PBEsol predicts that a (110) slab of tetragonal TaCu2Al [P4/mmm, no. 123] (4.0 Å thick) has a calculated band gap of 0.0 eV.

In the lab, SiO2 (quartz, P3121) shows a band gap of 9.0 eV (approximate). PBEsol gives beta-tridymite SiO2 a calculated band gap of 5.5 eV.

HSE06 gives cubic RaF2 [Fm-3m, no. 225] a calculated band gap of 7.9 eV.

r2SCAN gives a (100) slab of triclinic Pd5Au4Ag2 [P-1, no. 2] (9.5 Å thick) a calculated band gap of 0.0 eV.

HSEsol predicts that BeZnHg3Te5 [P1] has a calculated band gap of 1.0 eV.

HSE06 gives the (11-20) surface of InAl3N4 [R3m] (6.4 Å film) a calculated band gap of 2.5 eV.

HSE06 predicts that a (010) thin film of CaY2Te3 (≈9 Å thick, Ca → Sr substitution at the outermost Ca sites) has a calculated band gap of 0.0 eV.

HSE12 predicts that a (100) thin film of Co2PtNi3Al6 (~12 Å thick ({102} of the parent tetragonal lattice), outermost Co replaced by Cu) has a calculated band gap of 0.0 eV.